First-principles data

DFT-r2SCAN predicts that polar orthorhombic (Pca21) Hf0.5Zr0.5O2 with Sc on 6.25% of the cation sites and Cl on 3.12% of the anion sites (stress-free, one quasi-random Hf15Zr15Sc2O62Cl2 cell) has an ε_r^S (static, mean) of 24.5, a low-frequency dielectric constant along [100], the long axis, at constant strain of 21.3, a low-frequency dielectric constant along [010], clamped cell of 25.7 and a κ along the polar axis c (static, fixed strain) of 26.5.
r²SCAN ΔSCF on r²SCAN+rVV10 geometries predicts that a C atom (in C5H7O2; bonded to 3 H and C; C-C 1.50 Å) of reacted acetylacetone (enol) (split into C5H7O2 (on Hf) and H (on O)) on hydroxylated (-111) surface of monoclinic HfO2 (2.3 terminal OH/nm², 2.3 bridging OH/nm², 2.3 H2O/nm²) (coverage 0.76 per nm²) (remark: not checked against measurements; other products may be lower) has a C 1s core-level shift (CLS) referenced to the C atom bonded to 3 H and one C, 1.49 Å from the adjacent heavy atom, in an isolated acetylacetone molecule of -0.87 eV, an initial-state part of the C 1s shift (relative to C bonded to 3 H and C in gaseous Hacac, 1.49 Å from its heavy neighbour) of 0.07 eV and a final-state (screening) part of the C 1s shift (relative to C bonded to 3 H and C in gaseous Hacac, 1.49 Å from its heavy neighbour) of -0.94 eV.
optB88-vdW//rev-vdW-DF2 gives WOCl4 adsorbed on Si-terminated tetragonal WSi2(112) precovered with 12.1 O per nm² (1.24 nm² cell) (remark: may include a further rebuilding of the surface; a rough estimate, and no saddle) a barrier to passage of the molecule through the surface layer, measured from the gas phase of 1.55 eV.
rev-vdW-DF2 predicts that the reaction Hf(MeCp)(NH)* + H* → Hf(NH)* + MeCpH* on Hf/N-terminated HfN(100) (MeCpH: 1-methylcyclopentadiene) (remark: this method missed its lab check; the saddle is only one stage's, and another may be higher; a lower path, on which other bonds change too, may exist; DFT didn't follow the whole path) has an activation barrier with respect to the separately adsorbed reactants of 2.19 eV.
ωB97X-D3(BJ) predicts that the pre-reaction complex of the gas-phase ligand exchange WHF5 + AlH3 → WH2F4 + AlH2F (singlet) has an entropy with respect to the infinitely separated reactants (298 K, 1 bar) of -166.6 J/(mol K), a r_W–Al (extra reactant–reactant bond) of 2.88 Å, a Mayer bond index of the additional W–Al bond joining the two reactants of 0.37, a r_H–Al (extra reactant–reactant bond) of 1.72 Å, a Mayer bond index of the additional H–Al bond joining the two reactants of 0.37 and a Hirshfeld charge of the first reactant fragment of -0.10 e.
harmonic transition-state theory on RPBE//rev-vdW-DF2 gives the reaction Rh(EtCp)(cod)* → Rh(cod)* + (EtCp)* on Rh(211) precovered with 1.1 (EtCp) per nm² (1.78 nm² cell, cod: 1,5-cyclooctadiene) (remark: an adsorbate's ring lies on the surface, and has nearly left its metal; may be too fast, as any rise to the separated fragments isn't counted; the reactant is unbound in this method, so this means little) a log10 of the forward rate constant in s⁻¹ at 200 °C of 2.9, a log10 of the forward rate constant in s⁻¹ at 300 °C of 4.6 and a log10 of the forward rate constant in s⁻¹ at 400 °C of 5.8.
PBE0-D3(BJ)/SMD//B3LYP-D4 predicts that the aqueous oxidation of the Si-Si bond of SiF-Si at a corner of a ten-atom cage cut from silicon and capped with H, as on a (111) face (a cluster model of silicon) by H2O2 with F⁻ (3 further explicit waters, etchant at 1 mol/L, its parts already together, multistep oxidation) (remark: this method missed its lab check; the change with temperature is unreliable) has a log10 of the Eyring rate constant per bond (s⁻¹) at 80 °C and 1 M preassociated etchant of 1.1.
rev-vdW-DF2//r²SCAN+rVV10 predicts that the reaction Ni* + 2 Cl* + NMe3(g) → NiCl2(NMe3)(g) at the added Ni atom (originally bonded to 4 Cl) on NiCl2 (10-14) with one NiCl2 unit added (1.44 nm² cell) (remark: not checked against measurements) has an overall reaction energy, normalized per atom removed of -0.13 eV.